{"formula": "cubic NbGe", "sg": "#198", "xc": "r2SCAN", "DOS within ~0.2 eV of EF [states/eV per atom]": 0.393}
{"formula": "B2 MnPd", "sg": "#221", "case": "(001)-plane biaxial strain: -1.2%", "xc": "rev-vdW-DF2", "remark": "not the ground state", "DOS within ~0.2 eV of EF [states/eV per atom]": 0.571, "spin polarization near the Fermi level [%]": -54.34, "largest local magnetic moment (spin contribution) [μ_B]": 3.911, "measured": "unstrained MnPd (P4/mmm): ordered moment 4.4 μB (for Mn, neutron diffraction)"}
{"formula": "gray antimony (Sb)", "case": "(10-10)-plane biaxial strain: +1.5%", "xc": "PBEsol", "DOS within ~0.2 eV of EF [states/eV per atom]": 0.075, "strain energy per atom [meV/atom]": 2.972, "average in-plane stress (tensile positive) [GPa]": 1.033}
{"formula": "orthorhombic Ba2GaSi", "sg": "#38", "xc": "PBEsol+D3(BJ)", "DOS within ~0.2 eV of EF [states/eV per atom]": 0.798, "avg. Fermi velocity vF [10⁵ m/s]": 2.356}